Calculated properties

At the r2SCAN level, the F interstitial in Hf12 N7 Zr1 in R-3 shows a F binding energy (one added atom) of 3.00 eV, a volume change on inserting one F atom of 3.1 Å3 and a change in total magnetization of the cell upon insertion of one F atom of 0.00 μB.
At the r2SCAN level, the F interstitial in Hf7 O16 Si1 in P1 shows a F binding energy (one added atom) of 0.51 eV, a volume change on inserting one F atom of 8.7 Å3 and a change in total magnetization of the cell upon insertion of one F atom of 1 μB.
At the revTPSS level, interstitial F in CrB-type ScSi in Cmcm shows a F binding energy (one added atom) of 3.10 eV, a volume change on inserting one F atom of 7.6 Å3 and a change in total magnetization of the cell upon insertion of one F atom of 0.00 μB.
At the r2SCAN level, the F interstitial in WC-type VN shows a F binding energy (one added atom) of -1.67 eV, a volume change on inserting one F atom of 10.7 Å3 and a change in total magnetization of the cell upon insertion of one F atom of 0.00 μB.
At the r2SCAN level, the F interstitial in ordered TiGe0.25Si0.75 in P21/m shows a F binding energy (one added atom) of 0.77 eV, a volume change on inserting one F atom of 10.6 Å3 and a change in total magnetization of the cell upon insertion of one F atom of 0.00 μB.
At the r2SCAN level, the F interstitial in Hf3 N4 Sc1 in Pm-3m shows a F binding energy (one added atom) of 0.11 eV, a volume change on inserting one F atom of 11.9 Å3 and a change in total magnetization of the cell upon insertion of one F atom of 0.00 μB.
According to r2SCAN, the F interstitial in rock salt CdS (remark: may include the filling of a band) has a F binding energy (one added atom) of 0.60 eV.
At the r2SCAN level, the F interstitial in Hf6 N8 Sc1 in Fm-3m shows a F binding energy (one added atom) of 0.78 eV, a volume change on inserting one F atom of 8.6 Å3 and a change in total magnetization of the cell upon insertion of one F atom of 0.00 μB.
At the r2SCAN level, the F interstitial in Hf5 N6 Sc1 in C2/m shows a F binding energy (one added atom) of 0.35 eV, a volume change on inserting one F atom of 11.4 Å3 and a change in total magnetization of the cell upon insertion of one F atom of 0.00 μB.
At the r2SCAN level, the F interstitial in Al4 C4 Zr1 in P-3m1 shows a F binding energy (one added atom) of 1.34 eV, a volume change on inserting one F atom of 7.2 Å3 and a change in total magnetization of the cell upon insertion of one F atom of 0.00 μB.
At the r2SCAN level, the F interstitial in Ir3 Si2 in P-3m1 shows a F binding energy (one added atom) of -0.93 eV, a volume change on inserting one F atom of 5.8 Å3 and a change in total magnetization of the cell upon insertion of one F atom of 0.00 μB.
According to r2SCAN, the F interstitial in Ta1 W3 in Fm-3m has a F binding energy (one added atom) of -1.79 eV, a volume change on inserting one F atom of 11.8 Å3 and a change in total magnetization of the cell upon insertion of one F atom of 0.00 μB.
At the r2SCAN level, interstitial F in Sc3InN2 in P63/mmc shows a F binding energy (one added atom) of 3.77 eV, a volume change on inserting one F atom of 10.1 Å3 and a change in total magnetization of the cell upon insertion of one F atom of 0.00 μB.
According to r2SCAN, the F interstitial in ZrCuSiAs-type LaMnAsO in P4/nmm has a F binding energy (one added atom) of 2.35 eV, a volume change on inserting one F atom of 14.6 Å3 and a change in total magnetization of the cell upon insertion of one F atom of 0.00 μB.
At the r2SCAN level, the F interstitial in Co24 Pt5 in I-43m shows a F binding energy (one added atom) of 0.30 eV, a volume change on inserting one F atom of 12.9 Å3 and a change in total magnetization of the cell upon insertion of one F atom of 0.43 μB.
At the r²SCAN+rVV10 level, interstitial F in Hg3ZnSe4 in I-42m shows a F binding energy (one added atom) of 1.66 eV, a volume change on inserting one F atom of 1.0 Å3 and a change in total magnetization of the cell upon insertion of one F atom of 0.00 μB.
At the r2SCAN level, the F interstitial in Ge4 Hf5 in Pnma shows a F binding energy (one added atom) of 2.55 eV, a volume change on inserting one F atom of 8.3 Å3 and a change in total magnetization of the cell upon insertion of one F atom of 0.00 μB.
At the r²SCAN+rVV10 level, the F interstitial in Mg3 Se1 Te2 in Cc shows a F binding energy (one added atom) of 3.14 eV, a volume change on inserting one F atom of -0.1 Å3 and a change in total magnetization of the cell upon insertion of one F atom of 1 μB.
At the r2SCAN level, interstitial F in Ba2ZnGa in P21/m shows a F binding energy (one added atom) of 5.56 eV, a volume change on inserting one F atom of 13.6 Å3 and a change in total magnetization of the cell upon insertion of one F atom of -0.64 μB.
According to r2SCAN, the F interstitial in Ge1 Nb1 in P213 has a F binding energy (one added atom) of 1.72 eV, a volume change on inserting one F atom of 10.5 Å3 and a change in total magnetization of the cell upon insertion of one F atom of 0.00 μB.
According to r2SCAN, the F interstitial in B6 Nb2 Ti3 in Cmmm has a F binding energy (one added atom) of 0.47 eV, a volume change on inserting one F atom of 9.7 Å3 and a change in total magnetization of the cell upon insertion of one F atom of 0.00 μB.
According to r2SCAN, the F interstitial in B3 O9 Sr3 Y1 in R-3 has a F binding energy (one added atom) of 1.08 eV, a volume change on inserting one F atom of 4.1 Å3 and a change in total magnetization of the cell upon insertion of one F atom of 1 μB.
At the r²SCAN+rVV10 level, the F interstitial in As1 Ge1 Te2 in P4/mmm (remark: for that concentration alone, with the framework broken) shows a F binding energy (one added atom) of 2.68 eV.
At the r2SCAN level, the F interstitial in B3 Rh7 in P63mc shows a F binding energy (one added atom) of -0.76 eV, a volume change on inserting one F atom of 11.3 Å3 and a change in total magnetization of the cell upon insertion of one F atom of 0.00 μB.
According to r2SCAN, the F interstitial in O4 Ru1 Zn1 in P2/c (remark: with one O atom pushed out of its site, with the framework broken) has a F binding energy (one added atom) of 0.24 eV.
According to r2SCAN, the F interstitial in B3 Pd16 in C2/c has a F binding energy (one added atom) of -0.15 eV, a volume change on inserting one F atom of 14.7 Å3 and a change in total magnetization of the cell upon insertion of one F atom of 0.00 μB.
At the r2SCAN level, the F interstitial in C1 O2 Ti6 in P-31m shows a F binding energy (one added atom) of 3.39 eV, a volume change on inserting one F atom of 4.1 Å3 and a change in total magnetization of the cell upon insertion of one F atom of 0.00 μB.
According to r2SCAN, the F interstitial in Ca2 Ga3 Zn1 in Cm has a F binding energy (one added atom) of 4.09 eV, a volume change on inserting one F atom of 12.5 Å3 and a change in total magnetization of the cell upon insertion of one F atom of 0.00 μB.
According to r2SCAN, the F interstitial in Al2 Ni6 Zr3 in Im-3m has a F binding energy (one added atom) of 4.55 eV, a volume change on inserting one F atom of 2.1 Å3 and a change in total magnetization of the cell upon insertion of one F atom of 0.00 μB.
According to r2SCAN, the F interstitial in Si4 Ti5 in P41212 has a F binding energy (one added atom) of 2.07 eV, a volume change on inserting one F atom of 9.7 Å3 and a change in total magnetization of the cell upon insertion of one F atom of 0.00 μB.
According to PBEsol, the F interstitial in Co1 Ni1 Si4 in P4/mmm has a F binding energy (one added atom) of -0.31 eV, a volume change on inserting one F atom of 7.5 Å3 and a change in total magnetization of the cell upon insertion of one F atom of 0.00 μB.
At the r2SCAN level, interstitial F in Hf2V2C3 in C2/m shows a F binding energy (one added atom) of 2.68 eV, a volume change on inserting one F atom of 8.8 Å3 and a change in total magnetization of the cell upon insertion of one F atom of 0.00 μB.